DFT results

TASK predicts that Ga_Al near the Al2O3/Al0.25Ga0.75N(0001) interface (Ga-face (0001) Al0.25Ga0.75N/a-Al2O3 interface 1, site 4.8 Å into the Al2O3, bonded to 4 O) (remark: one site in one model; a metastable level in HSE06; the same calculation in HSE06 missed its lab check) has a (0/-1) charge transition level above the VBM of Al0.25Ga0.75N of 3.66 eV and a (-1/-2) charge transition level above the VBM of Al0.25Ga0.75N of 3.35 eV.
r²SCAN predicts that a Ga vacancy near the Si3N4 interface on both polar faces of Al0.25Ga0.75N (interface 1: metal-face Al0.25Ga0.75N(0001)/Si3N4, 3.2 Å into Al0.25Ga0.75N) (remark: one site in one model; the same calculation in HSE06 missed its lab check) has a (0/-1) charge transition level above the VBM of Al0.25Ga0.75N of 1.12 eV, a (-1/-2) charge transition level above the VBM of Al0.25Ga0.75N of 1.44 eV and a (-2/-3) charge transition level above the VBM of Al0.25Ga0.75N of 1.90 eV.
r²SCAN gives an O vacancy near the SiO2/Al0.25Ga0.75N interface, polar faces of Al0.25Ga0.75N (N-face (000-1) Al0.25Ga0.75N/a-SiO2 interface 2, site 4.7 Å into the SiO2, bonded to 2 Si) (remark: one site in one model; a metastable level in HSE06; its rebonding leaves an atom further out short of a bond; the same calculation in HSE06 missed its lab check) a (+2/+1) charge transition level above the VBM of Al0.25Ga0.75N of 1.61 eV and a (+1/0) charge transition level above the VBM of Al0.25Ga0.75N of 0.20 eV.